Simulation summary

* anti-PbCl2-type Rb2S, temperature: 300 K: r²SCAN+rVV10 frequency at 50% cumulative lattice thermal conductivity for 100 nm grains 36 cm⁻¹, frequency at 90% cumulative lattice thermal conductivity for 100 nm grains 97 cm⁻¹